formula; system; method; remark; base-10 logarithm of the surface mass-transport coefficient δD in cm³ s⁻¹ across [11-1] at 100 °C, stoichiometric material; base-10 logarithm of the surface mass-transport coefficient δD in cm³ s⁻¹ across [11-1] at 300 °C, stoichiometric material; base-10 logarithm of the surface mass-transport coefficient δD in cm³ s⁻¹ across [11-1] at 400 °C, stoichiometric material
Mo-site vacancy on the Si-terminated (112) surface of C11b MoSi2; top atoms rearranged into the most stable geometry found in the bulk-terminated surface cell; RPBE + transition-state theory with r2SCAN vibrations; "the same calculation in r2SCAN missed its lab check on pure metals' adatoms; its lowest form is Si vacancy plus Mo vacancy plus Si adatom; a lower path may exist; a lower form of the defect may exist; may depend on the cell's size; this form of the face wouldn't be stable in equilibrium; may not be converged with the cell's size"; -76.5; -52.3; -45.6